Simulation summary

## Al2La2I [P63/mmc, #194], lattice fixed to that of La2Ru2I
r²SCAN+rVV10 results
near-Fermi-level density of states (DOS, window half-width ≈ 0.2 eV): 0.364 states/eV per atom

## Pt5La [P6/mmm, #191], uniaxial strain ε = +0.8% along [1-100]
optB88-vdW results
remark: doubtful
near-Fermi-level density of states (DOS, window half-width ≈ 0.2 eV): 0.762 states/eV per atom

## dinickel germanide [P63/mmc, #194]
PBEsol results
near-Fermi-level density of states (DOS, window half-width ≈ 0.2 eV): 0.595 states/eV per atom

## PtSe2 [P-3m1], on the lattice of PtS2
LDA results
near-Fermi-level density of states (DOS, window half-width ≈ 0.2 eV): 0.295 states/eV per atom
average Fermi velocity: 5.417 10⁵ m/s

## BiCaI [Fmmm, #69], at 6 gigapascals
PBEsol results
remark: doubtful
near-Fermi-level density of states (DOS, window half-width ≈ 0.2 eV): 0.198 states/eV per atom

## Co6TaAl [P4/mmm, #123]
PBE results
near-Fermi-level density of states (DOS, window half-width ≈ 0.2 eV): 1.237 states/eV per atom
spin polarisation of the electronic states near the Fermi level: -79.29 %
largest on-site spin moment: 1.466 μB

## tetragonal Ba-122 [I4/mmm, #139], biaxially strained by -1.5% in the (001) plane
revPBE results
remark: doubtful
near-Fermi-level density of states (DOS, window half-width ≈ 0.2 eV): 0.722 states/eV per atom

## MnWB8 [P2/m, #10]
PBEsol results
near-Fermi-level density of states (DOS, window half-width ≈ 0.2 eV): 0.159 states/eV per atom
spin polarisation of the electronic states near the Fermi level: 19.40 %
largest on-site spin moment: 0.603 μB

## Ag3Sb [Pmmn], -1% biaxial strain in the (010) plane
PBE results
near-Fermi-level density of states (DOS, window half-width ≈ 0.2 eV): 0.256 states/eV per atom
energy relative to the unstrained structure: 1.195 meV atom⁻¹
mean biaxial stress (tension positive): -0.926 GPa

## Co3Cu3Sn2 [Pmm2], +2.4% uniaxial strain along [100]
PBEsol results
near-Fermi-level density of states (DOS, window half-width ≈ 0.2 eV): 0.977 states/eV per atom
spin polarisation of the electronic states near the Fermi level: -48.84 %
largest on-site spin moment: 1.057 μB
energy relative to the unstrained structure: 4.214 meV atom⁻¹
stress along the uniaxial loading direction (positive for tension): 4.142 GPa

## Ti3Co3Ge2Si [P-6], +1.2% uniaxial strain along [1-100]
LDA results
near-Fermi-level density of states (DOS, window half-width ≈ 0.2 eV): 0.807 states/eV per atom

## orthorhombic tungsten monoboride, uniaxial strain ε = -0.75% along [001]
PBE results
near-Fermi-level density of states (DOS, window half-width ≈ 0.2 eV): 0.416 states/eV per atom
average Fermi velocity: 6.529 10⁵ m/s
energy relative to the unstrained structure: 0.761 meV atom⁻¹
stress along the uniaxial loading direction (positive for tension): -2.903 GPa